Calculated properties

Q: What does r2SCAN give for Ta3NbC2As2 in P3m1?
A: The bare intraband plasma frequency ħω_p is 5.27 eV, the smallest principal Drude plasma energy ħω_p is 5.11 eV, the first (lowest) plasmon energy is 22.18 eV, the LSPR quality factor −ε′/ε″ (λ = 633 nm) is 0.02, the solar absorptivity of the opaque material is 43 % and the luminous transmittance of a 10 nm thick film is 24 %.

Task: estimate the HSE06 result for CaCo2SbN in Cmcm.
Answer: calculated band-gap energy 0.00 eV

Q: What does r²SCAN+SOC give for Ba2Sr(AsO4)2 in R-3m?
A: The magnitude of the valence-band spin splitting is 0.00 meV, the valence-band linear Rashba/Dresselhaus spin-splitting coefficient is 0.00 eV Å, the CB spin splitting is 0.00 meV and the spin-splitting strength α in the conduction band is 0.00 eV Å.

Q: What does r²SCAN+U+rVV10 give for MoC3OS2Cl7 in Pc?
A: The hole effective mass along a direction 11° from [101] is 23 m_0 and the hole effective mass along a direction 12° from [10−1] is 30 m_0.

Q: What does r²SCAN+rVV10 give for GaBa2GeP in P2_1/m?
A: The nearest-neighbour bond length d(Ga–P) is 2.29 Å, the nearest-neighbour bond length d(Ga–Ge) is 2.55 Å and the nearest-neighbour bond length d(Ba–P) is 3.07 Å.

Q: What does r2SCAN give for intermetallic Y2Cu2Zn in P4/mbm?
A: The Y 4d orbital occupancy per atom is 2.4, the yttrium 4d band centre (filled states only, Fermi level at zero) is -2.01 eV, the Cu 3d orbital occupancy per atom is 9.7, the copper 3d band centre (filled states only, Fermi level at zero) is -3.47 eV, the Zn 3d orbital occupancy per atom is 10 and the zinc 3d band centre (filled states only, Fermi level at zero) is -7.00 eV.

Task: estimate the r2SCAN result for La5IrAg2 in Pbam.
Answer: plasma energy 2.16 eV, r.m.s. Fermi speed 2.28 ×10⁵ m/s, interconnect figure of merit ρλ 26.1 ×10⁻¹⁶ Ω m², minimum unscreened plasma frequency 1.92 eV, maximum Drude plasma frequency 2.54 eV and ρλ along the most favorable axis 20.3 ×10⁻¹⁶ Ω m²

Q: What does r2SCAN give for intermetallic BaMg2PdZn in P4/mmm?
A: The Mg quadrupolar coupling constant CQ (absolute value) is 16.7 MHz, the highest-frequency Mg NQR line is 4.95 MHz, the Pd-site Vzz is -4.77 ×10²¹ V/m², the quadrupole asymmetry parameter for palladium is 0.00, the Pd quadrupolar coupling constant CQ (absolute value) is 76.1 MHz and the highest-frequency Pd NQR line is 22.8 MHz.

Task: estimate the r2SCAN result for ScAlO3 in P21/m.
Answer: energy offset between the first and second valence bands 0.00 eV

Q: What does r2SCAN give for BaPd3Bi2 in C2/m?
A: The resistivity–mean free path product along the worst axis is 44.6 ×10⁻¹⁶ Ω m².

Task: estimate the r2SCAN result for NiSrGe2Si in I4mm.
Answer: Si 3p orbital occupancy per atom 3.0 and silicon 3p band centre (filled states only, Fermi level at zero) -3.29 eV

Task: estimate the r²SCAN+U result for K3Pu2O7 in Cmc21.
Answer: avg. Bader vol. (K) 19.4 Å³, avg. Bader vol. (Pu) 14.2 Å³ and avg. Bader vol. (O) 15.8 Å³